Simulation summary

Na₂LiFe₃O₆ (C2/m)
functional: LAK
highest spin moment of any atom: 4.147 μB

LaNi₂BiC (Cmcm)
functional: DFT (PBEsol)
bulk modulus: 98 GPa

HfSe (P-6m2), in the TiSe lattice
functional: r2SCAN meta-GGA
remark: without LO-TO splitting
highest phonon wavenumber at q = 0 (without LO–TO splitting): 277 cm^-1

TiMo₂Sb (P4₂/mmc)
functional: DFT (PBEsol)
remark: without LO-TO splitting
highest phonon wavenumber at q = 0 (without LO–TO splitting): 339 cm^-1

Rb2KPdCl5F (Cm)
functional: SevenNet-l3i5 (machine-learned potential)
volume: 28.6 Å³/atom

HgSnS (Pmn21)
functional: r2SCAN meta-GGA
electron effective mass m*: 0.35 m0

TaNi₄Al₅ (P4/mmm)
functional: SevenNet-0 (machine-learned potential)
Hill-averaged shear modulus GH: 32.98 GPa
E_Hill: 93.24 GPa
stiffness matrix element C11: 198.9 GPa
stiffness matrix element C12: 175.9 GPa
stiffness matrix element C13: 167.3 GPa
stiffness matrix element C33: 199.8 GPa

fluorite TiO₂ (Fm-3m)
functional: rSCAN
calculated band-gap energy: 1.51 eV
experiment: TiO2 (anatase, I41/amd): band gap 3.23 eV